## TiTaO4 (Cmc21)
GGA-PBEsol results
density of states N(E) averaged over approximately E_F ± 0.4 eV: 0.332 states/eV per atom
degree of spin polarisation around E_F: 68.41 %
maximum local spin moment: 0.737 μ_B

## YInSnMoS8 (I-4m2), at 1.5 GPa
GGA-PBE results
remark: doubtful
density of states N(E) averaged over approximately E_F ± 0.4 eV: 0.161 states/eV per atom

## HfTa₂C₃ (P3̄m1)
rSCAN results
density of states N(E) averaged over approximately E_F ± 0.4 eV: 0.269 states/eV per atom

## LuLa₄Sc₃Si₄ (C2/m), +0.5% strain applied along the [001] axis
GGA-PBEsol results
density of states N(E) averaged over approximately E_F ± 0.4 eV: 1.092 states/eV per atom
elastic strain energy: 0.194 meV per atom
uniaxial stress (tension positive): 0.568 GPa

## Sb₁₆Te₃ (R3̄m)
DFT-LDA results
density of states N(E) averaged over approximately E_F ± 0.4 eV: 0.213 states/eV per atom

## HfWO₄ (Pc), under 4 GPa pressure
GGA-PBE results
density of states N(E) averaged over approximately E_F ± 0.4 eV: 0.323 states/eV per atom

## ordered Al₀.₁₂₅In₀.₈₇₅P (P6̄m2)
vdW-DF-cx results
remark: doubtful
density of states N(E) averaged over approximately E_F ± 0.4 eV: 0.104 states/eV per atom

## HfZrTa₃NbC₆ (Cm), +1.5% strain applied along the [001] axis
r2SCAN+rVV10 results
density of states N(E) averaged over approximately E_F ± 0.4 eV: 0.288 states/eV per atom

## fcc palladium
PW91 results
remark: doubtful: the average over energy may be far from the value at the Fermi level itself, and can even change the other way
density of states N(E) averaged over approximately E_F ± 0.4 eV: 1.669 states/eV per atom

## La₂Ag₃Cu₃Al₄ (Amm2), +1.6% strain applied along the [010] axis
DFT-LDA results
density of states N(E) averaged over approximately E_F ± 0.4 eV: 0.458 states/eV per atom

## ordered W₀.₅Mo₀.₅Al₅ (P312), +0.5% strain applied along the [11̄00] axis
GGA-PBE results
density of states N(E) averaged over approximately E_F ± 0.4 eV: 0.195 states/eV per atom
elastic strain energy: 0.225 meV per atom
uniaxial stress (tension positive): 1.018 GPa

## KNi2In9 (P6/mmm), +1% biaxial strain in the (11-20) plane
GGA-PBEsol results
density of states N(E) averaged over approximately E_F ± 0.4 eV: 0.345 states/eV per atom
elastic strain energy: 1.213 meV per atom
avg. in-plane stress (+ = tension): 0.864 GPa

## WTeO6 (Pmma)
r2SCAN+rVV10 results
remark: doubtful
density of states N(E) averaged over approximately E_F ± 0.4 eV: 0.111 states/eV per atom

## HfZr₂CN₂ (C2/m)
DFT-LDA results
density of states N(E) averaged over approximately E_F ± 0.4 eV: 0.274 states/eV per atom

## TaCuAl₁₀ (R3̄)
revTPSS results
density of states N(E) averaged over approximately E_F ± 0.4 eV: 0.426 states/eV per atom

## spinel FeCr2S4 (Fd-3m)
r2SCAN meta-GGA results
remark: not the ground state; doubtful
density of states N(E) averaged over approximately E_F ± 0.4 eV: 0.409 states/eV per atom
degree of spin polarisation around E_F: -88.96 %